Computed values

Nb5Ru6Pt (Immm), (001) slab, 12.7 Å film / DFT (PBEsol) / work function: 4.6 eV
WMo4Si3 (I4/mcm), (101) surface, 10.9 Å film / HSE06 hybrid DFT / work function: 4.5 eV
MnRh5In4 (P4/mmm), (110) surface, 8.9 Å film / HSE03 (remark: doubtful: it includes the strain energy of another functional's geometry) / surface energy: 1.4 J/m²
Hf2S2TeSe, sheet / r2SCAN meta-GGA / electron affinity: 4.9 eV
MgZnIn (P-6m2), (11-20) slab, 11.6 Å film / r2SCAN meta-GGA / surface energy: 0.7 J/m²
Nb5W3 (P4/mmm), (110) slab, 9.1 Å film / DFT (PBEsol) / surface energy: 2.8 J/m²
BaNb2O6 (Pbam) / DFT (PBEsol) / elastic Debye temperature: 452.5 K
Y3C (Immm) / PET-OMat-S (machine-learned potential) / volume: 25 Å³ per atom
Ba2Zr3O8 (C2/m), (110) slab, 17.2 Å film / rigid-ion Morse (force field) / surface energy: 1.3 J/m²
CoPd9Cu2 (P4/mmm), neutral palladium-on-copper antisite (PdCu), 48-atom cell, from the pure elements / N12 (remark: not the ground state; doubtful: it includes the strain energy of another functional's geometry) / formation energy: 0.2 eV
Sc4InS2 (Cmcm), neutral In vacancy, 28-atom cell / r2SCAN meta-GGA / mean outward shift of the defect site's first shell of neighbours: -0.175 Å / largest shift of a host atom: 0.356 Å
B2 TiRu, copper-on-ruthenium substitution (CuRu), 1 in 16 / HSE06 hybrid DFT / density of states within about 0.4 eV of the Fermi level: 0.224 states/eV per atom
BaV3O8 (P2_1/m), manganese-on-vanadium substitution (Mn_V) (site 1 of 3), 1 in 12 / r²SCANh (remark: doubtful: the cell's symmetry or starting geometry may have kept it from a lower structure) / calculated gap between filled and empty levels: 0.649 eV
RbCaSb, (100) film, about 11 Å thick, with Mg for the outermost Ca / r2SCAN meta-GGA / electron affinity: 2.5 eV
Cs5F4Cl (C2/m), (110) slab, 8.1 Å film / HSE06 hybrid DFT / ionization energy: 6.2 eV
Ga2Te5 (Cmc2_1), sheet, 2 layers / r²SCAN+D3(BJ) / cleavage energy: 0.3 J/m²
Ba2ScPd4Sn3 (P-4m2) / GAM / density of states within about 0.4 eV of the Fermi level: 0.673 states/eV per atom
ZnCr2SnO6 (R3), nitrogen-on-oxygen substitution (NO) (site 2 of 2), 1 in 24 / r2SCAN meta-GGA / lattice constant a: 5.132 Å / lattice constant c: 13.72 Å / mean distance from the doped site to its 4 nearest neighbours: 2.022 Å / change in volume per atom: -0.128 %
ZnMoO4 (P2/c), rhodium-on-molybdenum substitution (RhMo), 1 in 4 / SCAN+rVV10 / net spin moment of the cell: 3 μB / largest spin moment on one atom: 1.235 μB
Ba2Cu2HfS5 (C2/m), (010) slab, 3.9 Å film / DFT (PBEsol) / electron affinity: 2.8 eV
ScIrGa2 (Cmcm) / DFT (PBEsol) / density of states within about 0.2 eV of the Fermi level: 0.604 states/eV per atom / shear modulus (Hill average): 34.99 GPa / Young's modulus (Hill average): 96.39 GPa / Poisson's ratio (Hill average): 0.377 / longitudinal speed of sound in a polycrystal: 4.320 km/s / transverse speed of sound in a polycrystal: 1.917 km/s
BaSrCrNbO6 (F-43m) / r²SCAN-L (remark: not the ground state) / electron effective mass: 0.62 electron masses
NiAl6 (R-3), neutral missing aluminum atom (VAl), 63-atom cell, Ni-rich / MACE-MPA-0 (machine-learned potential) / formation energy: 0.2 eV
ScZr2Zn3 (P4/mmm) / vdW-DF / density of states within about 0.2 eV of the Fermi level: 0.795 states/eV per atom